DFT results

formula, symmetry, functional, remark, excess of the least direct gap over the band gap by DD-r2SCANH [eV]
Bi2I4O13, P212121, DD-r²SCANH with spin-orbit coupling, -, 0.00
GeAsSe, Pnna, DD-r²SCANH with spin-orbit coupling, -, 0.10
In3ZnAsSe4, P1, DD-r²SCANH with spin-orbit coupling, -, 0.00
GaAg2BS4, I-4, DD-r²SCANH with spin-orbit coupling, -, 0.14
melilite-type Be2Nd2SiO7, -, DD-r²SCANH, 4f levels left out, 0.00
Cd3MgSe4, P-43m, DD-r²SCANH with spin-orbit coupling, -, 0.00
KLi2PTe4, I-42m, DD-r²SCANH with spin-orbit coupling, -, 0.00
ThTi2O6, C2/c, DD-r²SCANH with spin-orbit coupling, -, 0.14
chalcopyrite BeGeAs2, -, DD-r²SCANH with spin-orbit coupling, -, 0.45
Ga4CdAs4Se, R3m, DD-r²SCANH with spin-orbit coupling, -, 0.00
InB3O6, R3, DD-r²SCANH with spin-orbit coupling, -, 0.18
GaInAg2Se4, I-4, DD-r²SCANH with spin-orbit coupling, -, 0.00